First-principles data

Within PBEsol, Sn4GeC3 [P-43m] (remark: doubtful: it includes the strain energy of another functional's geometry) is found to have a formation energy from the elements of 0.83 eV atom⁻¹.